| Compound | Space group | System | Theory | Energy difference ΔE with respect to the unstrained lattice [meV per atom] | Shear component of the stress tensor [GPa] |
|---|---|---|---|---|---|
| Hf3MnPd12 | P4/mmm | +1.5% shear strain between [001] and [110] | MACE-MPA-0 (machine-learned potential) | 1.165 | 1.552 |